First-principles data

cubic GeTe [#225] was studied in DFT-PBE, where its calculated band gap equals 0.35 eV. In experiments on GeTe (amorphous), the optical gap is 0.52 eV (298 K, photon energy where absorption coefficient is 100 cm-1).
WRe3Se3Te5 [P3m1] was studied in vdW-DF-C09, where its net magnetic moment μ equals 0.01 μB/atom.